RbScF4 (Cmc21), face: (2 0 1) by r2SCAN => mean surface energy of the equilibrium shape 0.28 J/m²
Ba2Nb7O10 (I4/mmm) by r2SCAN => mean surface energy of the equilibrium shape 0.99 J/m², share of the equilibrium shape on its main form of face 52 %, flatness of the equilibrium shape 2.17, elongation of the equilibrium shape 1, formation energy of a 5 nm particle -2.416 eV per atom
MnTi2O5 (Cmcm) by r2SCAN => mean surface energy of the equilibrium shape 0.82 J/m², share of the equilibrium shape on its main form of face 49 %, flatness of the equilibrium shape 1.09, elongation of the equilibrium shape 1.09, sphericity of the equilibrium shape 0.86, formation energy of a 5 nm particle -2.917 eV per atom
SrAl2Si4S12 (P4/mcc) by r²SCAN+rVV10 => mean surface energy of the equilibrium shape 0.37 J/m², flatness of the equilibrium shape 1, elongation of the equilibrium shape 2.94, formation energy of a 5 nm particle -0.987 eV per atom
BaNb3O6 (P63/mcm) by r2SCAN => mean surface energy of the equilibrium shape 1.25 J/m², share of the equilibrium shape on its main form of face 35 %, flatness of the equilibrium shape 1.33, elongation of the equilibrium shape 1, sphericity of the equilibrium shape 0.94, formation energy of a 5 nm particle -2.713 eV per atom
Bi3Ga5O12 (Ia-3d) by r2SCAN (remark: with most of the surface rearranged) => mean surface energy of the equilibrium shape 1.06 J/m², flatness of the equilibrium shape 1, elongation of the equilibrium shape 1, sphericity of the equilibrium shape 0.97, formation energy of a 5 nm particle -1.680 eV per atom
Cs3SeS4 (P-1) by r²SCAN+rVV10 => mean surface energy of the equilibrium shape 0.19 J/m², share of the equilibrium shape on its main form of face 30 %, flatness of the equilibrium shape 1.14, elongation of the equilibrium shape 1.15, sphericity of the equilibrium shape 0.87, formation energy of a 5 nm particle -0.868 eV per atom
TeO2 (P212121) by r²SCAN+rVV10 => mean surface energy of the equilibrium shape 0.56 J/m², share of the equilibrium shape on its main form of face 49 %, flatness of the equilibrium shape 1.35, elongation of the equilibrium shape 1.04, sphericity of the equilibrium shape 0.88, formation energy of a 5 nm particle -1.044 eV per atom
Cs3Ga13As10 (P42/mmc) by r2SCAN => mean surface energy of the equilibrium shape 0.52 J/m², share of the equilibrium shape on its main form of face 30 %, flatness of the equilibrium shape 1, elongation of the equilibrium shape 1.01, sphericity of the equilibrium shape 0.95, formation energy of a 5 nm particle -0.311 eV per atom
CsRh8Sb5 (P4/mmm) by r2SCAN => mean surface energy of the equilibrium shape 0.61 J/m², share of the equilibrium shape on its main form of face 64 %, flatness of the equilibrium shape 3.59, elongation of the equilibrium shape 1, sphericity of the equilibrium shape 0.71, formation energy of a 5 nm particle -0.284 eV per atom
BaHf6N8 (P2/m) by r²SCAN+rVV10 => mean surface energy of the equilibrium shape 1.21 J/m², share of the equilibrium shape on its main form of face 53 %, flatness of the equilibrium shape 2.54, elongation of the equilibrium shape 1.01, sphericity of the equilibrium shape 0.77, formation energy of a 5 nm particle -1.694 eV per atom
Co2AuSe4 (Fd-3m) by r²SCAN+rVV10 (remark: with most of the surface rearranged) => mean surface energy of the equilibrium shape 0.92 J/m², flatness of the equilibrium shape 1, elongation of the equilibrium shape 1, sphericity of the equilibrium shape 0.96, formation energy of a 5 nm particle -0.140 eV per atom
KSc12Mg12B42 (P-62m) by r²SCAN+rVV10 => mean surface energy of the equilibrium shape 0.78 J/m², share of the equilibrium shape on its main form of face 78 %, flatness of the equilibrium shape 6.49, elongation of the equilibrium shape 1, sphericity of the equilibrium shape 0.55, formation energy of a 5 nm particle -0.416 eV per atom
Li2CdGeO4 (I-42m), face: (0 0 1) by r2SCAN => mean surface energy of the equilibrium shape 1.01 J/m², share of the equilibrium shape on its main form of face 68 %, flatness of the equilibrium shape 1.15, elongation of the equilibrium shape 1, sphericity of the equilibrium shape 0.92, formation energy of a 5 nm particle -1.825 eV per atom
chalcopyrite ZnGeP2 (I-42d) by r2SCAN => mean surface energy of the equilibrium shape 0.94 J/m², share of the equilibrium shape on its main form of face 35 %, flatness of the equilibrium shape 1, elongation of the equilibrium shape 1.02, sphericity of the equilibrium shape 0.96, formation energy of a 5 nm particle -0.144 eV per atom
KNaIr4Zn2Ge4 (P4mm) by r²SCAN+rVV10 => mean surface energy of the equilibrium shape 0.53 J/m², share of the equilibrium shape on its main form of face 71 %, flatness of the equilibrium shape 5, elongation of the equilibrium shape 1, sphericity of the equilibrium shape 0.62, formation energy of a 5 nm particle -0.183 eV per atom
ordered Zr0.5Ti0.5O2 (P2/c) by r2SCAN => mean surface energy of the equilibrium shape 1.05 J/m², share of the equilibrium shape on its main form of face 38 %, flatness of the equilibrium shape 1.48, elongation of the equilibrium shape 1.34, sphericity of the equilibrium shape 0.86, formation energy of a 5 nm particle -3.433 eV per atom
TlBa6TiRu4O18 (P-3m1), face: (0 0 1) by r²SCAN+rVV10 => mean surface energy of the equilibrium shape 0.51 J/m², share of the equilibrium shape on its main form of face 64 %, flatness of the equilibrium shape 3.6, elongation of the equilibrium shape 1, sphericity of the equilibrium shape 0.68, formation energy of a 5 nm particle -2.203 eV per atom
La2Y8HgN10 (I4/mmm) by r2SCAN => mean surface energy of the equilibrium shape 0.48 J/m², share of the equilibrium shape on its main form of face 63 %, flatness of the equilibrium shape 3.47, elongation of the equilibrium shape 1, sphericity of the equilibrium shape 0.68, formation energy of a 5 nm particle -1.661 eV per atom
Ga2W3Mo3Te6 (P-6) by r²SCAN+rVV10 => mean surface energy of the equilibrium shape 0.34 J/m², flatness of the equilibrium shape 1, elongation of the equilibrium shape 4.69, sphericity of the equilibrium shape 0.72, formation energy of a 5 nm particle -0.025 eV per atom
ScGe (Cmcm), face: (0 1 0) by r2SCAN => mean surface energy of the equilibrium shape 1.09 J/m², share of the equilibrium shape on its main form of face 70 %, flatness of the equilibrium shape 1.07, elongation of the equilibrium shape 1.03, sphericity of the equilibrium shape 0.87, formation energy of a 5 nm particle -0.717 eV per atom
AgRh2Se4 (C2/m) by r²SCAN+rVV10 => mean surface energy of the equilibrium shape 0.86 J/m², share of the equilibrium shape on its main form of face 31 %, flatness of the equilibrium shape 1.17, elongation of the equilibrium shape 1.04, sphericity of the equilibrium shape 0.91, formation energy of a 5 nm particle -0.298 eV per atom
Ta13W6Pb (I4/mmm) by r²SCAN+rVV10 => mean surface energy of the equilibrium shape 0.95 J/m², share of the equilibrium shape on its main form of face 79 %, flatness of the equilibrium shape 6.89, elongation of the equilibrium shape 1, sphericity of the equilibrium shape 0.52, formation energy of a 5 nm particle 0.204 eV per atom
CsY4Bi3Te2 (R-3m) by r²SCAN+rVV10 => mean surface energy of the equilibrium shape 0.54 J/m², share of the equilibrium shape on its main form of face 74 %, flatness of the equilibrium shape 1.38, elongation of the equilibrium shape 1, sphericity of the equilibrium shape 0.84, formation energy of a 5 nm particle -1.184 eV per atom